Calculated properties

Formula, Case, Functional, Remark, Result
Si dangling bond (backed by two Ge and one O) with As in place of the Si near the interface of HfO2/SiO2 on Si0.75Ge0.25(001) strained to Si, "in Si0.75Ge0.25, 0.4 Å from interface 4 (lower (001) face of Si0.75Ge0.25, against SiO2)", r²SCAN, one site in one model; not checked against measurements, passivation reaction energy (negative if exothermic) exchanging atoms with grey As and Si (Fermi level at mid-gap of Si0.75Ge0.25) -0.08 eV
Si dangling bond (backed by two Si and one O) with As in place of the Si near the interface of HfO2/SiO2 on Si(001), "0.6 Å beneath the top (001) surface of Si in contact with SiO2, interface 1", HSE06, one site in one model; not checked against measurements, passivation reaction energy (negative if exothermic) exchanging atoms with grey As and Si (Fermi level at mid-gap of Si) -0.06 eV
three-coordinate As bonded to three O atoms in place of a dangling-bond Si near the boundary between SiO2 and the ±(0001) faces of 4H-SiC, "4.6 Å into a-SiO2 from interface 1, SiO2/4H-SiC(0001) (Si face)", r²SCAN, one site in one model; not checked against measurements, passivation reaction energy (negative if exothermic) exchanging atoms with grey As and Si (Fermi level at mid-gap of 4H-SiC) 1.78 eV